When LaYSi2Te6 in R3, #146 is calculated with r2SCAN+rVV10, the density is 5.04 g/cm³, the energy above competing phases is 49 meV/atom and the cohesive energy is 4.23 eV/atom. We ran r2SCAN+U on MnSb2F12 in R-3, #148 and found that its density is 4.10 g/cm³.